DFT results

formula & space group & functional & atomic volume [Å3/atom] \\
\hline
MgCdZnTe3 & Cm, No. 8 & PET-OMat-S (machine-learned potential) & 33.4 \\
TiPtSe3Te & Cm, No. 8 & r2SCAN+D3(BJ) & 22.9 \\